Simulation summary

We ran DFT (r2SCAN) on a neutral native Ag interstitial in CaAu4Ag2 (space group I4/mmm, tetragonal) (28-atom supercell) and found that its density of states within about 0.4 eV of the Fermi level is 0.284 states/eV per atom.
We ran MS0 on indium(I) sulfide (In2S) (space group R-3m, rhombohedral) and found that its density of states within about 0.4 eV of the Fermi level is 0.313 states/eV per atom.